## KS (space group No. 71)
HSE06 results
V/N: 33.2 Å3/atom

## TaWS3Se (space group No. 156)
r2SCAN+rVV10 results
formation energy from the elements: -0.88 eV/atom

## MnFeCoSn (space group Pmmm), on the lattice of MnCoRuSn
r2SCAN results
electronic DOS in a window of about ±0.2 eV centered on the Fermi energy: 0.762 states/eV per atom
mean Fermi velocity ⟨v_F⟩: 2.973 10⁵ m/s
spin polarization P close to the Fermi level: -49.10 %
largest local magnetic moment (spin contribution): 3.661 μ_B

## Hg4SSe2Te (space group No. 160)
PBEsol results
stiffness matrix element C44: 12.12 GPa
Poisson's ratio (Voigt–Reuss–Hill average): 0.371
polycrystalline P-wave velocity: 2.934 km/s
isotropic aggregate V_S: 1.327 km/s
elastic Debye temperature θ_D: 144.5 K

## SnZnSc2O6 (space group No. 146), +2% uniaxial strain along [0001], other dimensions held
DD-r2SCANH results
theoretical minimum direct band gap: 5.750 eV

## GaIn6P4As3 (space group No. 160)
r2SCAN results
theoretical E_gap: 0.44 eV

## PdYLiGe (space group No. 216)
r2SCAN results
V/N: 17.1 Å3/atom

## Al2Fe7 (space group No. 164), +2.4% biaxial strain in the (0001) plane
HSE12s results
V/N: 14.0 Å3/atom

## BiNbTi2 (space group No. 123)
HSE12s results
theoretical E_gap: 0.00 eV

## V2HfSnS8 (space group No. 10), on the lattice of SnHfNb2S8
HSE03 results
theoretical E_gap: 0.00 eV

## Cs4BeAs2 (space group R-3m)
r2SCAN results
theoretical minimum direct band gap: 1.505 eV

## Zn2Hg2MgS5 (space group No. 44)
r2SCAN results
V/N: 22.6 Å3/atom